{"formula": "In6LaCa", "sg": "P4/mmm, No. 123", "xc": "DFT (r2SCAN)", "Fermi-level density of states [per eV per atom]": 0.54}
{"formula": "Au4LaAs", "sg": "F-43m, No. 216", "xc": "DFT (r2SCAN)", "CIE 1976 lightness": 80, "CIELAB a*": -7, "CIELAB b* (+ yellow, − blue)": 2, "C*": 7}
{"formula": "Y2MgZn6", "sg": "P-3m1", "xc": "DFT (r2SCAN)", "unscreened Drude plasma frequency ħω_p [eV]": 5.12, "unscreened plasma energy (minimum over polarisation directions) [eV]": 5.00, "energy of the lowest-lying plasmon [eV]": 12.77, "plasmonic FOM (−Re ε/Im ε) at 633 nm": 1.0, "solar-weighted absorptance of an optically thick sample [%]": 30, "visible transmittance T_vis at a film thickness of 10 nm [%]": 36}
{"formula": "VSr2O4Cl", "sg": "Pbcm, No. 57", "xc": "DFT (r2SCAN)", "incompressibility [GPa]": 55}